Calculated properties

nickel monoaluminide in No. 221, Mn impurity, chemical potentials bounded by the elemental phases or spontaneous vacancy formation, competing compounds not considered
functional: PBEsol on r2SCAN geometries
remark: the same calculation in r2SCAN missed its lab check; this route is in doubt
equilibrium activation energy Q for diffusion via Ni vacancies in the Ni-rich limit, measured from its lowest-energy site: 5.11 eV
Q (V_Ni mechanism, equilibrium, Al-rich, from the most stable site): 2.64 eV